First-principles data

HSE06 gives In2O3 (P6_3/mmc) (at 4 GPa) a relative change in volume ΔV/V0 of -2.272 %. r2SCAN gives SnScMg2 (P4/mmm) (at 6 GPa) a relative change in volume ΔV/V0 of -8.015 %.